[HSE06@PBE] rhombohedral lanthanum oxyfluoride(0001) surface, 20.1 Å slab: CBM depth below vacuum = 0.75 eV